PBE0-D3(BJ) predicts that gaseous B(GeH3)Cl2 has a B-Ge distance (centre to ligand) of 2.059 Å, a B-Cl distance (centre to ligand) of 1.742 Å, an intrinsic atomic orbital charge on the central B of -0.03 e and a Bader charge on the central B of 1.22 e.